Computed values

At the DFT-r2SCAN level, Au₂LiSbS₄ [I4̄, No. 82] (in the unit cell of LiAg₂SbS₄) (remark: without LO-TO splitting) shows a top zone-centre optical mode of 339 cm-1.
At the DFT-r2SCAN level, GaIn₅P₅As [P3m1, No. 156] (-2% (112̄0) biaxial strain) (remark: without LO-TO splitting) shows a top zone-centre optical mode of 375 cm-1.
According to DFT-HSE06, RhKSe₂ [P3̄m1, No. 164] (remark: without LO-TO splitting) has a top zone-centre optical mode of 249 cm-1.
According to DFT-PBEsol, AlGa₂Ir₃ [P4/mmm, No. 123] (-0.75% (001) biaxial strain) (remark: without LO-TO splitting) has a top zone-centre optical mode of 381 cm-1.
At the PET-MAD-S 1.6 (machine-learned potential) level, Pb₃SiGe₄ [Amm2, No. 38] (remark: without LO-TO splitting) shows a top zone-centre optical mode of 307 cm-1.
At the DFT-PBEsol level, Co₂Ba₂OSe₂F₂ [I4/mmm, No. 139] (remark: without LO-TO splitting) shows a top zone-centre optical mode of 331 cm-1.
According to PET-MAD-S 1.6 (machine-learned potential), Au₃BaSi [R3m, No. 160] (remark: without LO-TO splitting) has a top zone-centre optical mode of 298 cm-1.
According to DFT-PBEsol, Ga₃BAsSb₂P [Pm, No. 6] (remark: without LO-TO splitting) has a top zone-centre optical mode of 636 cm-1.
According to r²SCAN+D3(BJ), GaSBr [C2/m] (on the lattice of AlSBr) (remark: without LO-TO splitting) has a top zone-centre optical mode of 365 cm-1.
At the DFT-r2SCAN level, 2-manganese tetraphosphide (remark: without LO-TO splitting) shows a top zone-centre optical mode of 538 cm-1.
At the DFT-PBEsol level, elemental ruthenium (remark: without LO-TO splitting) shows a top zone-centre optical mode of 264 cm-1.
At the DFT-PBEsol level, CuScBaS₃ [Cmcm, No. 63] (remark: without LO-TO splitting) shows a top zone-centre optical mode of 314 cm-1.
According to PET-OMat-S (machine-learned potential), CaPdAuP2 [I-4m2] (remark: without LO-TO splitting) has a top zone-centre optical mode of 430 cm-1.
According to DFT-r2SCAN, TiSi₃C₄ [Amm2, No. 38] (remark: without LO-TO splitting) has a top zone-centre optical mode of 828 cm-1.
At the SevenNet-0 (machine-learned potential) level, CaSrO₄ [P2/c, No. 13] (remark: without LO-TO splitting) shows a top zone-centre optical mode of 865 cm-1.
At the Stillinger-Weber (force field) level, Zn₃Cd₂SSe₄ [R3m, No. 160] (-3% (112̄0) biaxial strain) (remark: without LO-TO splitting) shows a top zone-centre optical mode of 437 cm-1.
At the r²SCAN+D3(BJ) level, PtS₂Cl₆ [P1̄, No. 2] (at 8 GPa) (remark: without LO-TO splitting) shows a top zone-centre optical mode of 506 cm-1.
At the EAM (force field) level, NiCu3 [Pmmm] (remark: without LO-TO splitting) shows a top zone-centre optical mode of 289 cm-1.
According to DFT-PBEsol, Ir₃MoTi₄ [I4/mmm, No. 139] (remark: without LO-TO splitting) has a top zone-centre optical mode of 346 cm-1.
At the PET-MAD-S 1.6 (machine-learned potential) level, TaGeP [P4/nmm, No. 129] (remark: without LO-TO splitting) shows a top zone-centre optical mode of 342 cm-1.
At the DFT-r2SCAN level, CuFr₅O₂Se [P4/mmm, No. 123] (remark: without LO-TO splitting) shows a top zone-centre optical mode of 612 cm-1.
According to DFT-PBEsol, Sc2Ti2O7 [C2/m] (remark: without LO-TO splitting) has a top zone-centre optical mode of 871 cm-1.
According to DFT-PBEsol, Pb₄Sn₅Si₃ [P3m1, No. 156] (in the unit cell of Sn₅Ge₄Si₃) (remark: without LO-TO splitting) has a top zone-centre optical mode of 390 cm-1.
According to DFT-HSE06, ZnBaH₂O₂At₂ [Cm, No. 8] (remark: without LO-TO splitting) has a top zone-centre optical mode of 3796 cm-1.